Simulation summary

Calculations on gaseous Ta(NEtMe)3 (name: tris(ethylmethylamido)tantalum) with PBE0-D3(BJ)//ωB97X-D3(BJ) (remark: not checked against measurements) yield an ionization energy without geometry relaxation of 4.83 eV and an adiabatic ionization energy (AIE) of 4.62 eV.
Calculations on the (10-10) surface of Ti5Si3 (P63/mcm) (outer planes as cut: Ti2/Si2/Si2/Ti2 at depths of 0.0/0.4/1.8/2.1 Å) with r2SCAN+rVV10//rev-vdW-DF2 (remark: not checked against measurements) yield a surface energy γ (at mid-range chemical potentials) of 3.27 J m⁻².
With scalar-relativistic r2SCAN, we obtain for a two-atom system of uncharged F and Ca in free space (lowest electronic state found, classical scattering, repulsive part of the potential, vs. center-of-mass energy) (remark: not checked against measurements) an elastic momentum-transfer cross section Q$_m$ at 100 eV of 2.21 Å², an elastic momentum-transfer cross section Q$_m$ at 300 eV of 1.28 Å², an elastic momentum-transfer cross section Q$_m$ at 1000 eV of 0.606 Å² and an elastic momentum-transfer cross section Q$_m$ at 3000 eV of 0.243 Å².
With ωB97M-V with measured sublimation enthalpies, we obtain for the reaction MoO2Br2(g) + 3 H2(g) → Mo(s) + 2 HBr(g) + 2 H2O(g) (remark: this method missed its lab check) a ΔH$_{rxn}$(298 K) of -1.14 eV.